{"formula": "TiHfO4", "sg": "P21/c", "xc": "PBE+U", "remark": "doubtful: it includes the strain energy of another functional's geometry", "energy relative to the P4/mmm structure [meV/atom]": -138.4}
{"formula": "MoWS2Se2", "case": "nanosheet", "xc": "PBEsol", "electron affinity [eV]": 4.0}